[HISS] MoAl4 in I4/m, (100) surface, 9.8 Å film: DOS near E_F (about ±0.2 eV) = 0.248 states/eV per atom
[DFT (PBEsol)] Ba2Na2O2S4U in P-1, #2, chlorine substitutional on oxygen (Cl_O), on 1 of 6 sublattice sites: M_tot per cell = 1 Bohr magnetons